Task: estimate the vdW-DF2 result for the point defect P$_{Se}$ in HfSnS$_{3}$Se (space group P$\bar{1}$) (1 in 4) (remark: doubtful: it includes the strain energy of another functional's geometry).
Answer: energy of substitution 1.94 eV

Task: estimate the DFT-PBEsol result for the point defect Ni$_{Ru}$ in MgLaRu$_{2}$Ge$_{2}$ (space group P4mm) (1 in 8).
Answer: energy of substitution 0.29 eV

Q: What does DFT-HSE06 give for the point defect Sb$_{Ge}$ (next to 1 S and 2 Se) in Ge$_{7}$S$_{3}$SeTe$_{3}$ (space group P1) (1 in 14) (remark: doubtful: it includes the strain energy of another functional's geometry)?
A: The energy of substitution is 0.35 eV.

Q: What does N12 give for Zr substituting for Ti in Ti2Zn5Sn (space group Pbam) (1 in 8) (remark: doubtful: it includes the strain energy of another functional's geometry)?
A: The energy of substitution is -0.25 eV.

Task: estimate the r²SCAN+D3(BJ) result for the point defect Ag$_{Si}$ in chalcopyrite magnesium silicon arsenide (1 in 16).
Answer: energy of substitution 3.07 eV

Task: estimate the PET-OMat-S (machine-learned potential) result for the point defect Ga$_{Pt}$ (next to 4 Au and 8 Pt) in CrPt$_{6}$Au (space group P4/mmm) (1 in 24).
Answer: energy of substitution -1.03 eV

Task: estimate the DFT-HSE06 result for the point defect In$_{Zr}$ in Zr$_{4}$Co$_{7}$Ge$_{6}$ (space group Im$\bar{3}$m) (1 in 8).
Answer: energy of substitution 2.60 eV

Task: estimate the PET-OMat-S (machine-learned potential) result for the point defect As$_{Au}$ in yuanjiangite (AuSn) (1 in 16).
Answer: energy of substitution 0.88 eV